According to ωB97M-V/C-PCM//B3LYP-D4, the aqueous cleavage of the Si-Si bond of SiH2(OH)-SiH2SiH3 (a cluster model of silicon) by water (3 further explicit waters, in pure water, direct path with no adduct) (remark: this method missed its lab check; the change with temperature is unreliable) has a common logarithm of the transition-state theory (TST) rate per bond per second in pure water at 80 °C of -3.6 and a common logarithm of the transition-state theory (TST) rate per bond per second in pure water at 160 °C of -2.0.
According to LAK on r²SCAN geometries, a Zn atom (neighbours O at 1.90, 1.95 and 1.99 Å; nearest metal Zn at 2.67 Å; 1.75 Å from the defect) with the most spin in its sphere at an O vacancy (charge +1; the missing O was bonded to 4 Zn; nearest metals Zn at 1.7 Å, Zn at 1.7 Å, Zn at 2.2 Å, Zn at 3.2 Å and Zn at 3.3 Å) in amorphous oxide of Ga and Zn in the atomic ratio 1:2 (remark: not checked against measurements; a learned potential made the glass; the structure isn't a minimum in HSE06; the isotropic part lacks core polarization; this form is never the stable one in HSE06) has a ⁶⁷Zn isotropic hf coupling of 290 MHz, a zinc-67 principal hyperfine parameter A of smallest magnitude of 276 MHz, an intermediate-magnitude ⁶⁷Zn A-tensor principal component of 279 MHz and a ⁶⁷Zn hyperfine tensor eigenvalue of greatest magnitude of 316 MHz.
At the optB88-vdW//r²SCAN+rVV10 level, the reaction O-H* + Hf(NMe2)4 → O-Hf(NMe2)3* + HNMe2 (Hf(NMe2)4 = tetrakis(dimethylamido)hafnium) at a full inhibitor layer of (3-aminopropyl)triethoxysilane (bound by APTES + H* → SiC7H18NO2* + C2H6O; 1.4 per nm²), less one molecule per cell, on amorphous SiO2 surface with an OH density of 4.1 nm⁻² (1.45 nm² surface unit cell) (remark: not checked against measurements; from a constrained structure, not a true saddle; one patch of a glass that a learned potential made; the slab has a lower form) shows a transition-state energy referenced to the reactants at infinite separation of -1.42 eV.
At the DFT (PBEsol) level, the band of the O-H stretch of hydrogen-bonded OH bonded to two Hf (2 modes per cell) at the reacting site before the step O-H* + SiMe3(NMe2) → O-SiMe3* + HNMe2 on hydroxylated (-111) surface of monoclinic HfO2 with 2.3 terminal OH/nm² and 2.3 bridging OH/nm² (1.3 nm² supercell) (remark: such values missed their lab check in r2SCAN+rVV10) shows an intensity-weighted ⟨ν̃_harm⟩ of 2684 cm-1.
According to HSE06 on r²SCAN+rVV10 geometries, ZrO2:Sr (Pca2₁, 3.12% cation-site substitution, 1.56% of O sites vacant for charge balance) ((111) film, +2% biaxial strain, one Zr31SrO63 SQS, lowest-barrier unconstrained switching path found, 32 f.u.) (remark: not checked against measurements) has a polarization reversal barrier of 22.6 meV per formula unit.
At the RPBE on rescaled r²SCAN geometries level, an unsupported nanowire of diameter 0.59 nm with its axis along [100], made of RhSi [P2_13] (wire stoichiometry Rh5Si5, 10 atoms in the 1D unit cell) (remark: this method missed its lab check on elements' work functions; partly reconstructed from the ideal cut) shows a WF of 4.59 eV.
According to a mean-field microkinetic model on optB88-vdW//rev-vdW-DF2 (worse than guessing on published processes), thermal Rh ALD on a Rh(111) substrate (precursor: Rh(EtCp)(1,3-CHD), first co-reactant: O2, second co-reactant: H2) (doses: 10 Pa for 2 s then 100 Pa for 10 s then 100 Pa for 10 s, with 5 s purges, chd: 1,3-cyclohexadiene) (remark: this model missed its lab check; the model has no sink for the precursor's carbon, so any that stays limits growth) has a minimum temperature of the ALD window, scanned from 50 to 400 °C of 125 °C.
According to harmonic transition-state theory on r²SCAN+rVV10//rev-vdW-DF2, loss of hydrogen to the surface, cyclo[CH2CH2CH2CH2CH]* → cyclo[CH2CH2CH2CHCH]* + H*, on Al-terminated θ-CuAl2(001) (remark: the same calculation in rev-vdW-DF2 missed its lab check on barriers) has a 200 °C forward rate constant, log10(k/s⁻¹) of 2.8, a 300 °C forward rate constant, log10(k/s⁻¹) of 4.6, a 400 °C forward rate constant, log10(k/s⁻¹) of 5.8 and a 300 °C reverse rate constant per site at unit coverages, log10(k/s⁻¹) of 4.2.